First-principles data

Crystal, Symmetry, Theory, Energy of formation [eV per atom]
Mg2TiGeO6, "R3, rhombohedral", SevenNet-0 (machine-learned potential), -2.52